Task: estimate the r²SCAN result for GdRhTe in F-43m.
Answer: crystal density 9.19 g/cm^3, decomposition energy ΔE_d (compound minus competing phases) -39 meV atom⁻¹ and cohesive energy of the solid 5.12 eV/atom

Q: What does HSE give for Cu2ZnIn2Se5 in Cm?
A: The calculated minimum direct energy gap is 0.74 eV, the crystal density is 5.53 g/cm^3 and the decomposition energy ΔE_d (compound minus competing phases) is 11 meV atom⁻¹.

Q: What does Meep, on r2SCAN give for Sc2HfSe4 in Cmmm (gap: HSE06, wavelength: 248, period: 100, width: 30, height: 225)?
A: The 248 nm extinction ratio as a wire-grid polarizer is 58.8 dB and the TM transmittance of the wire-grid polarizer at 248 nm is 27 %.

Task: estimate the phonons alone in r2SCAN, at 300 K result for NbVGeC in P63mc (spin-orbit: if heavy).
Answer: electron-phonon resistivity ρ_e-ph at T = 300 K 30.36 μΩ·cm and electron MFP at 300 K (r²SCAN, incl. SOC correction if any) 5.1 nm